Q: What does PBEsol give for a single Ru adatom on W(110) with Zn in a quarter of its top layer (remark: the same calculation in r2SCAN+rVV10 missed its lab check on metal adatoms; the added element's arrangement is assumed)?
A: The E_b of the adatom relative to the free atom (negative = bound) is -7.454 eV.